Simulation summary

Calculations on cubic BaCd3S4 (barium cadmium sulfide) (space group No. 221) with r2SCAN meta-GGA (remark: doubtful: the gap is so narrow that the bands may be crossed or inverted) yield a computed band gap of 0.1 eV.

With DFT (PBEsol), we obtain for orthorhombic intermetallic Ag3AuCu2Sn2 (space group No. 38) (at p = 10 GPa) a computed band gap of 0.0 eV.

Calculations on CsSnIBr2 (space group P4/mmm) (-1% uniaxial strain along [110]) with DFT (PBE) yield a computed band gap of 0.4 eV. As measured, unstrained CsSnIBr2 (phase not stated) has an optical gap of 1.65 eV (Tauc plot).

Calculations on tetragonal intermetallic IrRuCo2 (space group No. 123) with DFT-LDA yield a computed band gap of 0.0 eV.